GeHSe (space group Immm); r2SCAN+rVV10; electron mass within layers: 0.14 m_e; electron density of states mass: 0.85 m_e; effective density of conduction states at 300 K: 2e+19 per cm³; distance to the next conduction band: 0.05 eV; hole mass: 0.13 m_e; hole mass within layers: 0.084 m_e
monoclinic YInBr6 (space group C2); r2SCAN+rVV10; electron mass within layers: 0.88 m_e; electron density of states mass: 0.91 m_e; effective density of conduction states at 300 K: 2.2e+19 per cm³; distance to the next conduction band: 1.73 eV; hole mass: 2.1 m_e; hole mass within layers: 3.5 m_e
triclinic C8H16BaN4O9S2 (space group P-1); r2SCAN+rVV10; electron mass within layers: 36 m_e; electron density of states mass: 11 m_e; effective density of conduction states at 300 K: 9.3e+20 per cm³; distance to the next conduction band: 0.07 eV; hole mass: 7.7 m_e; hole mass within layers: 9.9 m_e
monoclinic NiP2S6 (space group C2); r2SCAN+rVV10; electron mass within layers: 0.98 m_e; electron density of states mass: 2.1 m_e; effective density of conduction states at 300 K: 7.7e+19 per cm³; distance to the next conduction band: 0.28 eV; hole mass: 1.6 m_e; hole mass within layers: 1.2 m_e
K2ThBr8 (space group C2/m); r2SCAN+rVV10; electron mass within layers: 11 m_e; electron density of states mass: 14 m_e; effective density of conduction states at 300 K: 1.3e+21 per cm³; distance to the next conduction band: 1.61 eV; hole mass: 1.8 m_e; hole mass within layers: 5.7 m_e
monoclinic ordered Cd0.5Zn0.5Cl2 (space group C2/m); r2SCAN+rVV10; electron mass within layers: 0.36 m_e; electron density of states mass: 0.38 m_e; effective density of conduction states at 300 K: 5.9e+18 per cm³; distance to the next conduction band: 0.75 eV; hole mass: 2.2 m_e; hole mass within layers: 1.7 m_e
monoclinic CoSnF4 (space group C2); r2SCAN+U; electron mass within layers: 1.3 m_e; electron density of states mass: 3.1 m_e; effective density of conduction states at 300 K: 1.4e+20 per cm³; distance to the next conduction band of its spin: 0.11 eV; distance to the conduction bottom of the other spin: 0.04 eV; hole mass: 5.0 m_e
TiF4 (space group P21/c); r2SCAN+rVV10; electron mass within layers: 3.3 m_e; electron density of states mass: 8.6 m_e; effective density of conduction states at 300 K: 6.3e+20 per cm³; distance to the next conduction band: 0.01 eV; hole mass: 12 m_e; hole mass within layers: 11 m_e
monoclinic AsTeSe (space group C2/m); r2SCAN+rVV10; electron mass within layers: 0.44 m_e; electron density of states mass: 0.39 m_e; effective density of conduction states at 300 K: 6.1e+18 per cm³; distance to the next conduction band: 0.50 eV; hole mass: 0.24 m_e; hole mass within layers: 0.20 m_e
monoclinic GeVI4 (space group C2/m); r2SCAN+U+rVV10; electron mass within layers: 0.34 m_e; electron density of states mass: 0.61 m_e; effective density of conduction states at 300 K: 1.2e+19 per cm³; distance to the next conduction band of its spin: 0.27 eV; distance to the conduction bottom of the other spin: 0.02 eV; hole mass: 1.8 m_e
monoclinic Cu3NiBr8 (space group C2/m); r2SCAN+U+rVV10; electron mass within layers: 6.2 m_e; electron density of states mass: 10 m_e; effective density of conduction states at 300 K: 8e+20 per cm³; distance to the next conduction band of its spin: 0.01 eV; hole mass: 3.3 m_e; hole mass within layers: 3.6 m_e
monoclinic palladium disulfide (space group P21/c); r2SCAN+rVV10; electron mass within layers: 0.46 m_e; electron density of states mass: 2.0 m_e; effective density of conduction states at 300 K: 7e+19 per cm³; distance to the next conduction band: 0.00 eV; hole mass: 1.2 m_e; hole mass within layers: 2.2 m_e
monoclinic TlYI4 (space group C2/m); r2SCAN+rVV10; electron mass within layers: 0.69 m_e; electron density of states mass: 2.3 m_e; effective density of conduction states at 300 K: 8.6e+19 per cm³; distance to the next conduction band: 1.19 eV; hole mass: 0.72 m_e; hole mass within layers: 0.59 m_e
BiScCl6 (space group C2); r2SCAN+rVV10; electron mass within layers: 22 m_e; electron density of states mass: 22 m_e; effective density of conduction states at 300 K: 2.6e+21 per cm³; distance to the next conduction band: 0.00 eV; hole mass: 2.9 m_e; hole mass within layers: 2.7 m_e
monoclinic Ir(SH)S (space group P21/m); r2SCAN+rVV10; electron mass within layers: 0.42 m_e; electron density of states mass: 1.0 m_e; effective density of conduction states at 300 K: 2.5e+19 per cm³; distance to the next conduction band: 0.38 eV; hole mass: 1.0 m_e; hole mass within layers: 0.93 m_e
MgIBr (space group C2/m); r2SCAN+rVV10; electron mass within layers: 0.28 m_e; electron density of states mass: 0.32 m_e; effective density of conduction states at 300 K: 4.5e+18 per cm³; distance to the next conduction band: 0.16 eV; hole mass: 0.99 m_e; hole mass within layers: 0.67 m_e